Calculated properties

compound  symmetry  functional  Curie temperature [K]  mean-field ordering temperature [K]  Curie–Weiss temperature [K]  magnon bandwidth W [meV]
LaSc2Fe  #123  DFT-r2SCAN  701  1080  1080  395